α-quartz SiO2, Hf incorporated on the Si sublattice next to Sn incorporated on the Si sublattice (Hf_Si–Sn_Si), charge +1, spin 1/2, about C1 symmetry, nucleus: Sn with 4 O at 1.90 to 2.01 Å, part of the defect, 2.01 Å from the atom with the most spin by HSE06 (remark: the isotropic part lacks core polarization) → isotropic component of the tin-119 hyperfine tensor 400 MHz, ¹¹⁹Sn dipolar hyperfine coupling T (A∥ = a_iso + 2T) 13.3 MHz
CH3OH(ads) → CH2OH(ads) + H(ads) on Ru(0001) with 2.9 nm⁻² of preadsorbed trimethylenemethane, 1.02 nm² cell, tmm: trimethylenemethane by r2SCAN+rVV10//rev-vdW-DF2 (remark: not checked against measurements) → reaction energy for separately adsorbed reactants and products -0.01 eV
protonolysis reaction WCl6 + CH3C(O)OH → W(CH3C(O)O)Cl5 + HCl in the gas phase by transition-state theory with Eckart tunneling on PW6B95-D3(BJ)//ωB97X-D3(BJ) (remark: the same calculation in ωB97M-V missed its lab check on rates; part of the path wasn't followed, so the barrier may be higher) → base-10 logarithm of the limiting high-pressure rate constant k_∞ in cm³ molecule⁻¹ s⁻¹ at 100 °C -26.4, base-10 logarithm of the limiting high-pressure rate constant k_∞ in cm³ molecule⁻¹ s⁻¹ at 200 °C -23.9, base-10 logarithm of the limiting high-pressure rate constant k_∞ in cm³ molecule⁻¹ s⁻¹ at 300 °C -22.2, base-10 logarithm of the limiting high-pressure rate constant k_∞ in cm³ molecule⁻¹ s⁻¹ at 400 °C -21.0
low-density a-InGaZnO4 (ρ = 5.53 g/cm³), Ga atom (bonded to 4 O; to 5 O without the defect; 2.44 Å from the defect) at an O vacancy with one H 4.3 Å away (charge +1; as H on metal; the missing O was bonded to 3 Ga and 1 Zn; the metals nearest to the vacant site are Ga at 2.1 Å, Zn at 2.2 Å, Ga at 2.4 Å, Ga at 2.5 Å and Ga at 3.1 Å) by r2SCAN (remark: such values missed their lab check; a learned potential made the glass; the structure isn't a minimum in HSE06) → gallium-71 quadrupolar coupling C_Q -16.1 MHz, asymmetry η_Q of the quadrupole coupling tensor 0.77
a-Si3N4 with F and NH in a rearranged structure, after HF adsorption at 5.2 per nm², 1.16 nm² cell by r2SCAN+rVV10 (remark: a rebuilt layer, which a real surface needn't reach; one patch of a glass that a learned potential made) → mean Bader charge of added H bonded to 1 N 0.46 e, mean H-N bond length for added hydrogen bonded to 1 N 1.027 Å
BP (F-43m) with Ge replacing 1.56% of the B atoms (6.7×10²⁰ cm⁻³), periodic array of neutral dopants, at the undoped r2SCAN lattice, no spin-orbit coupling by TASK on r2SCAN geometries (remark: not checked against measurements) → doped-to-undoped band velocity ratio at the Fermi surface, corrected for supercell band folding 1.01, unfolded spectral weight at the Fermi level 87 %, Ge band character at E_F 4.2 %, band weight on replaced host atom (undoped, at FS) 0.6 %
the aqueous cleavage of the Si-O bond of Si(C2H5)(OH)2-OSiH3 (a cluster model of a low-k film or a silane's monolayer) by water (helped by H3PO4), 3 further explicit waters, etchant at 1 mol/L, associative path by LC-ωPBE-D3(BJ)/SMD//B3LYP-D4 (remark: this method missed its lab check) → ΔG of the product complex vs. separated reactants (25 °C) 38.0 kJ mol⁻¹
the reaction Si2H6* → 2 SiH3* on Si-terminated tetragonal MoSi2(112) precovered with 4.0 N(CH3)2 per nm², 1.24 nm² cell by harmonic transition-state theory on optB88-vdW//rev-vdW-DF2 (remark: the same calculation in rev-vdW-DF2 missed its lab check on clean surfaces' barriers; an adsorbed state may be short-lived; the barrier may be too high, as the path starts above the reactants' lowest state) → log10(k_rev/s⁻¹) at 300 °C, per site at unit coverages -3.9